Computed values

Task: estimate the r²SCAN on HSE06 geometries result for a La_Hf-V_O pair in hafnium silicate [I4_1/amd, tetragonal] (charge +2, spin 1/2, about C1 symmetry, nucleus: Hf with 8 O at 2.04 to 2.29 Å, 2.1 Å from the atom with the most spin) (remark: the defect's images may have set the spin's place; the isotropic part lacks core polarization).
Answer: Hf-177 isotropic HFCC -16.1 MHz and dipolar ¹⁷⁷Hf hyperfine coupling constant T (A∥ = a_iso + 2T) -0.55 MHz

Task: estimate the r²SCAN on HSE06 geometries result for a C_O-N_O pair in o-hafnium oxide [Pca2_1, orthorhombic] (charge 0, spin 1/2, on the O site with 4 Hf at a mean 2.18 Å and the O site with 4 Hf at a mean 2.18 Å, about C1 symmetry, nucleus: Hf with 6 O at 2.07 to 2.22 Å and 1 C at 2.37 Å, 2.37 Å from the atom with the most spin) (remark: the electron may be partly the host's own; the isotropic part lacks core polarization).
Answer: Hf-177 isotropic HFCC 64.6 MHz and dipolar ¹⁷⁷Hf hyperfine coupling constant T (A∥ = a_iso + 2T) 5.36 MHz

Q: What does HSE give for a Sc_Hf-Ta_Hf pair in HZO [Pc, monoclinic] (polar orthorhombic phase, Hf and Zr in alternate (001) planes, charge -1, spin 1/2, about C1 symmetry, nucleus: Hf with 7 O at 2.04 to 2.27 Å, 3.79 Å from the atom with the most spin) (remark: hardly checked against measurements for such a metal; the isotropic part lacks core polarization)?
A: The Hf-177 isotropic HFCC is 2.19 MHz and the dipolar ¹⁷⁷Hf hyperfine coupling constant T (A∥ = a_iso + 2T) is 0.34 MHz.

Task: estimate the HSE result for a Hf_Al-N_i pair in wurtzite aluminum nitride (charge +1, spin 1/2, about C1 symmetry, nucleus: Hf with 6 N at 2.02 to 2.68 Å, part of the defect, 2.05 Å from the atom with the most spin) (remark: the isotropic part lacks core polarization).
Answer: Hf-177 isotropic HFCC -16.1 MHz and dipolar ¹⁷⁷Hf hyperfine coupling constant T (A∥ = a_iso + 2T) 1.60 MHz

Q: What does PBEsol on HSE06 geometries give for an Al_Si-Hf_Si pair in β-silicon nitride (charge 0, spin 1/2, about Cs symmetry, nucleus: Hf with 5 N at 1.97 to 2.78 Å, part of the defect, 2.02 Å from the atom with the most spin) (remark: the isotropic part lacks core polarization)?
A: The Hf-177 isotropic HFCC is -17.7 MHz and the dipolar ¹⁷⁷Hf hyperfine coupling constant T (A∥ = a_iso + 2T) is 4.03 MHz.

Task: estimate the HSE result for a Cl_O-Hf_Al pair in α-alumina (charge +1, spin 1/2, about C1 symmetry, nucleus: Hf with 5 O at 2.00 to 2.22 Å and 1 Cl at 2.37 Å, part of the defect and with the most spin) (remark: hardly checked against measurements for such a metal; the orbital term is left out, and may be large; the isotropic part lacks core polarization).
Answer: Hf-177 isotropic HFCC -65.5 MHz and dipolar ¹⁷⁷Hf hyperfine coupling constant T (A∥ = a_iso + 2T) -18.0 MHz

Task: estimate the DD-PBE0 on HSE06 geometries result for a Hf_In-F_i pair in bixbyite indium oxide [Ia-3, cubic] (charge +1, spin 1/2, on the In site with 6 O at a mean 2.19 Å, about C1 symmetry, nucleus: Hf with 1 F at 2.07 Å and 6 O at 2.07 to 2.17 Å, part of the defect, 2.12 Å from the atom with the most spin) (remark: a lower, rearranged state exists; the isotropic part lacks core polarization).
Answer: Hf-177 isotropic HFCC -15.2 MHz and dipolar ¹⁷⁷Hf hyperfine coupling constant T (A∥ = a_iso + 2T) 0.50 MHz

Q: What does HSE give for a C_O-Hf_Zr pair in monoclinic zirconia (charge -1, spin 1/2, on the O site with 4 Zr at a mean 2.21 Å, about C1 symmetry, nucleus: Hf with 6 O at 2.08 to 2.25 Å and 1 C at 2.23 Å, part of the defect, 2.23 Å from the atom with the most spin) (remark: this charge is never the stable one; the isotropic part lacks core polarization)?
A: The Hf-177 isotropic HFCC is -19.2 MHz and the dipolar ¹⁷⁷Hf hyperfine coupling constant T (A∥ = a_iso + 2T) is -0.64 MHz.